Cs₂OsO₂F₄ in I4/mmm, 189Os Mössbauer spectrum | r2SCAN | Os IS (vs. 189Ir source): -0.26 mm/s | signed quadrupole coupling constant (QCC) of Os: -33.47 mm/s | Vzz(Os): -47.0 ×10²¹ V/m² | electric field gradient asymmetry η at the osmium nucleus: 0.00
La₂Os₂Ge₂C in C2/m, 189Os Mössbauer spectrum | r2SCAN | Os IS (vs. 189Ir source): -0.28 mm/s | signed quadrupole coupling constant (QCC) of Os: -9.46 mm/s | Vzz(Os): -13.3 ×10²¹ V/m² | electric field gradient asymmetry η at the osmium nucleus: 0.41
CeOs₂Si₂ in I4/mmm, 189Os Mössbauer spectrum | r2SCAN | Os IS (vs. 189Ir source): 0.06 mm/s | signed quadrupole coupling constant (QCC) of Os: 11.04 mm/s | Vzz(Os): 15.5 ×10²¹ V/m² | electric field gradient asymmetry η at the osmium nucleus: 0.00
KOsH₂Cl₈ in P-1, 189Os Mössbauer spectrum | r²SCAN+rVV10 | Os IS (vs. 189Ir source): 0.12 mm/s | signed quadrupole coupling constant (QCC) of Os: -4.47 mm/s | Vzz(Os): -6.27 ×10²¹ V/m² | electric field gradient asymmetry η at the osmium nucleus: 0.91
GdOs₂CP in Cmcm, 189Os Mössbauer spectrum | r2SCAN | Os IS (vs. 189Ir source): 0.11 mm/s | signed quadrupole coupling constant (QCC) of Os: -5.64 mm/s | Vzz(Os): -7.93 ×10²¹ V/m² | electric field gradient asymmetry η at the osmium nucleus: 0.38